HoOBr (P4/nmm) | r2SCAN+D4 | static permittivity 12.2
orthorhombic SrSnSe2 (#31) | r2SCAN+rVV10 | calculated band gap 1.55 eV
tetragonal Mg4CuTl5 (#83) | DFT-PBEsol | mean linear thermal expansion at 300 K in the full quasi-harmonic approximation by PBEsol 35.0 10⁻⁶/K | share of the positive part of the expansion at 300 K that modes with a negative Grüneisen parameter cancel, by PBEsol 0.0 % | adiabatic warming under pressure at 300 K by PBEsol 14.1 K/GPa
orthorhombic HgTaS2 (#57), wavelength: 835, thickness: 10 | r2SCAN, from the optical spectrum | plasma energy of the free electrons 3.35 eV
monoclinic KSrGeF7 (#5) | hybrid DFT (HSE06) | calculated least direct gap 7.57 eV
Li4O (R-3m) | DFT (r2SCAN) | energy of formation -1.02 eV/atom
Y5GaAl2Si7 (P-6m2) | DFT-PBEsol | logarithmic mean energy of the phonons that couple 16.1 meV | London penetration depth without defects 63 nm | coherence length without defects 147 nm | spread of the superconducting gap over the Fermi surface 59 % | product of λ and the phonons' mean square energy 353 meV²
orthorhombic In3AsSe3 (#25) | DFT (r2SCAN) | electronic permittivity by r2SCAN 7.88